## C18H17ClO2S (P-1)
r²SCAN+rVV10 results
energy offset between the first and second valence bands: 0.24 eV

## K3NdPm2Te6 (C2/m)
r²SCAN+rVV10 results
energy offset between the first and second valence bands: 0.00 eV

## AlLaO8V2 (P-3m1)
DFT-r2SCAN results
energy offset between the first and second valence bands: 0.34 eV

## AsBSi2 (I-42d)
DFT-r2SCAN results
energy offset between the first and second valence bands: 0.00 eV

## MgP2RaSr (Cmc21)
r²SCAN+rVV10 results
energy offset between the first and second valence bands: 0.03 eV

## GeS4Th (I41/amd)
r²SCAN+rVV10 results
energy offset between the first and second valence bands: 0.35 eV

## I5Li4Na (I4/mmm)
r²SCAN+rVV10 results
energy offset between the first and second valence bands: 0.00 eV

## Ag4CdSi2S7 (Cc)
DFT-r2SCAN results
energy offset between the first and second valence bands: 0.19 eV